Calculated properties

[DFT (r2SCAN)] Zn impurity in the Σ7 (0001) twist GB of hcp Ru, solute on the Ru site 1.1 Å away from the interface plane, boundary area of 1.33 nm² per solute atom (remark: this method missed its lab check): energy change on moving the solute from a substitutional site in bulk Ru to the segregation site = -0.56 eV